r²SCAN+rVV10 gives dilute-limit Rh incorporation in tetragonal SnO (remark: it replaces Sn) an enthalpy of solution at saturation of 4.24 eV and a ΔV of -2.6 Å³ per solute atom.

r²SCAN predicts that dilute-limit Bi incorporation in beta-Ta2N (remark: it replaces Ta) has an enthalpy of solution at saturation of 5.23 eV and a ΔV of 9.0 Å³ per solute atom.

r²SCAN predicts that a dilute B-for-Si substitution in BaIr2Si2 (P2_1/c, No. 14) has an enthalpy of solution at saturation of 0.31 eV and a ΔV of -9.6 Å³ per solute atom.

r²SCAN gives a dilute Cu solute in NiZnSb (F-43m) (remark: it replaces Ni) an enthalpy of solution at saturation of 0.07 eV and a ΔV of 3.6 Å³ per solute atom.